Calculations on the aqueous half-reaction [Ce(C6H5O7)(H2O)5]⁺ + H2O + e⁻ ⇌ [Ce(C6H5O7)(H2O)6] (ligand, in any protonation state: citrate) with r²SCAN-D4/SMD//B3LYP-D4 with no outer waters and a literature proton hydration energy (remark: the same calculation in ωB97M-V/SMD missed its lab check; the method's mean absolute error on like measurements is 0.26 V; Ce's f orbital was held fixed, which can move it by several kJ/mol) yield a standard reduction potential vs. SHE of 0.39 V.
Calculations on the reduction of [Te(OH)6] to [TeO3]²⁻ in aqueous solution, taking up 2 e⁻ and releasing 3 H2O with ωB97M-V/SMD//B3LYP-D4 with no outer waters and a literature proton hydration energy (remark: this method missed its lab check; the method's mean absolute error on like measurements is 0.49 V) yield a standard reduction potential vs. SHE of 0.31 V.
With LC-ωPBE-D3(BJ)/SMD//B3LYP-D4 with no outer waters, we obtain for the aqueous half-reaction [WO2Cl(OH)(H2O)2] + H⁺ + e⁻ ⇌ [WOCl(OH)2(H2O)2] (remark: the same calculation in ωB97M-V/SMD missed its lab check; the method's mean absolute error on like measurements is 0.44 V) a standard reduction potential vs. SHE of -0.12 V.
With ωB97M-V/C-PCM//B3LYP-D4 with no outer waters and a literature proton hydration energy, we obtain for the aqueous half-reaction [Cu(CH5N)(H2O)5]²⁺ + e⁻ ⇌ [Cu(CH5N)(H2O)3]⁺ + 2 H2O (ligand, in any protonation state: methylamine) (remark: the same calculation in ωB97M-V/SMD missed its lab check) a standard reduction potential vs. SHE of 0.83 V.
With ωB97M-V/C-PCM//B3LYP-D4 with no outer waters and a literature proton hydration energy, we obtain for the aqueous half-reaction [Cu(H2PO2)(H2O)5]⁺ + e⁻ ⇌ [Cu(H2PO2)(H2O)2] + 3 H2O (ligand, in any protonation state: hypophosphite) (remark: the same calculation in ωB97M-V/SMD missed its lab check) a standard reduction potential vs. SHE of 0.65 V.
With ωB97M-V/SMD//B3LYP-D4 with no outer waters, we obtain for the aqueous half-reaction [TiOCl2(OH)2]²⁻ + H2O + H⁺ + e⁻ ⇌ [TiCl2(OH)3(H2O)]²⁻ (remark: this method missed its lab check; the method's mean absolute error on like measurements is 0.49 V) a standard reduction potential vs. SHE of -0.37 V.
Calculations on the half-reaction [SnCl2(OH)2(H2O)2](aq) + 2 H⁺(aq) + 2 e⁻ ⇌ [SnCl2(H2O)](aq) + 3 H2O with PBE0-D3(BJ)/SMD//B3LYP-D4 with no outer waters (remark: the same calculation in ωB97M-V/SMD missed its lab check; the method's mean absolute error on like measurements is 0.38 V) yield a standard reduction potential vs. SHE of 0.54 V.
Calculations on the aqueous half-reaction [PtCl2(OH)4]²⁻ + 2 H⁺ + 2 e⁻ ⇌ [PtCl2(OH)2]²⁻ + 2 H2O with DLPNO-CCSD(T)/CBS//B3LYP-D4 plus ωB97M-V/SMD solvation with no outer waters (remark: the same calculation in ωB97M-V/SMD missed its lab check; the method's mean absolute error on like measurements is 0.29 V) yield a standard reduction potential vs. SHE of 1.03 V.
Calculations on the single-electron reduction of the [TiF3(OH)2]⁻ monoanion to the [TiF3(OH)2]²⁻ dianion in aqueous solution with PBE0-D3(BJ)/SMD//B3LYP-D4 with 12 explicit outer waters (remark: the method's mean absolute error on like measurements is 0.19 V) yield a standard reduction potential vs. SHE of -0.87 V.
Calculations on the electrode reaction [AsO3(C6H5O2)]²⁻ + 2H⁺ + 2e⁻ ⇄ [AsO(C6H4O2)(OH)]²⁻ + H2O (aqueous) (ligand, in any protonation state: catecholate) with ωB97M-V/SMD//B3LYP-D4 with 12 explicit outer waters plus a DLPNO-CCSD(T) correction found without them (remark: the method's mean absolute error on like measurements is 0.08 V) yield a standard reduction potential vs. SHE of 0.37 V.
With PBE0-D3(BJ)/SMD//B3LYP-D4 with no outer waters and a literature proton hydration energy, we obtain for the aqueous half-reaction [Cu(H2PO4)2(H2O)4] + e⁻ ⇌ [Cu(H2PO4)2(H2O)]⁻ + 3 H2O (ligand, in any protonation state: phosphate) (remark: the same calculation in ωB97M-V/SMD missed its lab check; the method's mean absolute error on like measurements is 0.38 V) a standard reduction potential vs. SHE of 0.27 V.
With PBE0-D3(BJ)/SMD//B3LYP-D4 with no outer waters and a literature proton hydration energy, we obtain for the aqueous half-reaction [Ni(NH3)2(H2O)4]³⁺ + e⁻ ⇌ [Ni(NH3)2(H2O)4]²⁺ (remark: the same calculation in ωB97M-V/SMD missed its lab check; the method's mean absolute error on like measurements is 0.38 V) a standard reduction potential vs. SHE of 2.73 V.
Calculations on the aqueous half-reaction [TeO2F(OH)3]²⁻ + 2 H⁺ + 2 e⁻ ⇌ [TeO2F(OH)]²⁻ + 2 H2O with ωB97M-V/SMD//B3LYP-D4 with no outer waters (remark: this method missed its lab check; the method's mean absolute error on like measurements is 0.49 V) yield a standard reduction potential vs. SHE of 0.99 V.